[transition-state theory on RPBE//r²SCAN+rVV10] hydroxylated α-quartz SiO2(0001) (9.7 geminal silanols/nm²), etch step (*O)2SiF2 + CH2F2(g) → (*O)SiF3 + *OCH2F (CH2F2 breaking the Si-O back bond), 1.44 nm² supercell (remark: r2SCAN+rVV10 missed its lab check on barriers; a lower path may exist): log₁₀ of the barrier-crossing rate (s⁻¹ per free site) from the gas phase at 25 °C and 1 Torr = -63.2, log₁₀ of the barrier-crossing rate (s⁻¹ per free site) from the gas phase at 250 °C and 1 Torr = -35.7, log₁₀ of the barrier-crossing rate (s⁻¹ per free site) from the gas phase at 600 °C and 1 Torr = -20.9